Calculated properties

crystal & symmetry & theory & result \\
\hline
monoclinic ordered Hg0.75Zn0.25S0.75Te0.25 & #6 & rMS-RPBEl & heat of formation -0.19 eV/atom \\
hexagonal SrCdSn & #186 & r²SCAN & volume 29.3 Å³ per atom \\